Simulation summary

compound	space group	case	functional	result
L12 Rh$_3$V (311) surface	-	slab thickness = 6.8 Å	r²SCAN+D3(BJ)	density of states within about 0.2 eV of the Fermi level 1.061 states/eV per atom
PtSr$_3$	#149	point defect K$_{Sr}$, 1 out of 18	HSE06	density of states within about 0.4 eV of the Fermi level 0.463 states/eV per atom